Computed values

| compound | space group | system | functional | remark | substitution energy [eV] |
|---|---|---|---|---|---|
| rhombohedral BCl2CsO3Zn2 | R32, rhombohedral | N_O, 1 in every 12 substituted | HSE06 hybrid DFT | - | 4.72 |
| 6R-TaSe2 | R3m | Na substituting for Ta (site 1 of 2), 1 in 8 | rVV10 | - | 1.46 |
| orthorhombic AlS3Y4 | Cmmm, orthorhombic | Ga_Al, 1 in every 4 substituted | r2SCAN+SOC | doubtful: it includes the strain energy of another functional's geometry | -1.11 |
| trigonal ordered Hf0.25Ti0.75As0.5P0.5 | P3m1, trigonal | C_P (next to 6 Ti), 1 in every 8 substituted | r2SCAN-L | doubtful: it includes the strain energy of another functional's geometry | 1.25 |
| CaY2In9 | P4/mmm | Sn substituting for In (site 1 of 4), 1 in 18 | r2SCAN+SOC | - | 0.12 |
| hexagonal ordered W0.75Mo0.25Se2 | P-6m2, hexagonal | Sb_Se (site 4 of 4), 1 in every 24 substituted | DFT-LDA | doubtful: it includes the strain energy of another functional's geometry | 2.26 |
| mitrofanovite Pt3Te4 | R-3m | Ag substituting for Pt (next to 3 Pt and 3 Te), 1 in 12 | TM | doubtful: it includes the strain energy of another functional's geometry | 1.15 |
| Fe5GaP | P4/mmm | Ni substituting for Fe (12-fold site), 1 in 20 | DFT-LDA | doubtful: it includes the strain energy of another functional's geometry | -0.14 |
| hexagonal Sc5Si3 | P63/mcm, hexagonal | Sb_Sc (15-fold site), 1 in every 20 substituted | DFT (PBEsol) | - | 1.30 |
| monoclinic AgCd2GaS2Se2 | Pm, monoclinic | Ge_Ga, 1 in every 4 substituted | r2SCAN+SOC | doubtful: it includes the strain energy of another functional's geometry | 1.00 |
| rhombohedral CaCr2HfO6 | R3, rhombohedral | Sn_Cr (site 1 of 2), 1 in every 8 substituted | r2SCAN+rVV10 | doubtful: it includes the strain energy of another functional's geometry | 3.63 |
| BiGaO3 | R-3 | N substituting for O, 1 in 24 | r2SCAN meta-GGA | - | 4.69 |
| hexagonal BiInMg14 | P-6m2, hexagonal | Li_Mg (next to 1 Bi, 1 In and 10 Mg), 1 in every 42 substituted | AM05 | doubtful: it includes the strain energy of another functional's geometry | -0.28 |
| PtCoO2 | R-3m | Mn substituting for Co, 1 in 7 | r2SCAN meta-GGA | - | -0.92 |
| HfSn2PtS8 | P3m1 | Br substituting for S (site 6 of 8), 1 in 24 | PET-OMat-S (machine-learned potential) | doubtful: it includes the strain energy of another functional's geometry | 0.02 |
| trigonal C4Si2Ti5W | P3m1, trigonal | Bi_Si (next to 6 Ti), 1 in every 8 substituted | TM | doubtful: it includes the strain energy of another functional's geometry | 1.35 |